plutonium (Pu) (Fm-3m, cubic) was studied in HSE (remark: not the ground state), where its D(E) averaged from about 0.2 eV below to about 0.2 eV above E_F equals 2.168 states/eV per atom, its spin polarisation in the vicinity of the Fermi level equals 74.19 % and its maximum local spin moment equals 5.190 μB.

La3Ga (P4/mmm, tetragonal) was studied in LDA, where its D(E) averaged from about 0.2 eV below to about 0.2 eV above E_F equals 1.254 states/eV per atom and its average Fermi velocity equals 3.536 10⁵ m/s.

CaPdCuGa2 (I-4m2, tetragonal) (under 10 GPa) was studied in WC, where its D(E) averaged from about 0.2 eV below to about 0.2 eV above E_F equals 0.492 states/eV per atom.

Within SCAN+rVV10, ZrNi7 (P-6m2) is found to have a D(E) averaged from about 0.2 eV below to about 0.2 eV above E_F of 1.193 states/eV per atom, a spin polarisation in the vicinity of the Fermi level of -69.05 % and a maximum local spin moment of 0.696 μB.

Within GGA-PBEsol, CNb2 (P-3m1, trigonal) (fixed CV2 cell) is found to have a D(E) averaged from about 0.2 eV below to about 0.2 eV above E_F of 0.501 states/eV per atom and an average Fermi velocity of 5.244 10⁵ m/s.

Within GGA-PBEsol, MgNi5 (P-62m, hexagonal) is found to have a D(E) averaged from about 0.2 eV below to about 0.2 eV above E_F of 1.400 states/eV per atom, a spin polarisation in the vicinity of the Fermi level of -64.90 %, a maximum local spin moment of 0.430 μB, a magnetocrystalline anisotropy energy (MAE, easy axis positive) of 0.027 meV atom⁻¹, a K_u of 0.385 MJ/m³ and an orbital moment m_orb of the most strongly magnetic element of 0.034 μB.

Within rVV10, SnZrMoS6 (P3m1, trigonal) is found to have a D(E) averaged from about 0.2 eV below to about 0.2 eV above E_F of 0.260 states/eV per atom.

Within LDA, MoRu4Al3 (P4/mmm, tetragonal) is found to have a D(E) averaged from about 0.2 eV below to about 0.2 eV above E_F of 0.425 states/eV per atom.

Ta8Ni (I4/mmm, tetragonal) was studied in r²SCAN, where its D(E) averaged from about 0.2 eV below to about 0.2 eV above E_F equals 0.802 states/eV per atom.

Within LAK, Ru3Ir (Pmm2, orthorhombic) is found to have a D(E) averaged from about 0.2 eV below to about 0.2 eV above E_F of 0.781 states/eV per atom and an average Fermi velocity of 6.036 10⁵ m/s.

Within r²SCAN, AgSnGe2Te4 (P2/m, monoclinic) (under uniaxial strain of +1.5% in the [010] direction, other dimensions fixed) is found to have a D(E) averaged from about 0.2 eV below to about 0.2 eV above E_F of 0.439 states/eV per atom.

SiSe2 (P63/mmc) was studied in HSE06+D3(BJ) (remark: doubtful: it relaxed to a cell whose proportions differ from the given one's by over 8%), where its D(E) averaged from about 0.2 eV below to about 0.2 eV above E_F equals 0.194 states/eV per atom and its energy per atom referenced to the I-42d structure equals 503.0 meV atom⁻¹.

Sc2Ti2WAl3 (I-4m2, tetragonal) was studied in r²SCAN, where its D(E) averaged from about 0.2 eV below to about 0.2 eV above E_F equals 0.545 states/eV per atom.

Na3SbTe4 (C2/m, monoclinic) (fixed Ag3SbTe4 cell) was studied in r²SCAN, where its D(E) averaged from about 0.2 eV below to about 0.2 eV above E_F equals 0.772 states/eV per atom.

Within GGA-PBEsol, Sc4SeS2 (R-3m, rhombohedral) is found to have a D(E) averaged from about 0.2 eV below to about 0.2 eV above E_F of 0.613 states/eV per atom.

VMoO2 (R-3m, rhombohedral) was studied in r²SCAN, where its D(E) averaged from about 0.2 eV below to about 0.2 eV above E_F equals 0.679 states/eV per atom and its average Fermi velocity equals 3.491 10⁵ m/s.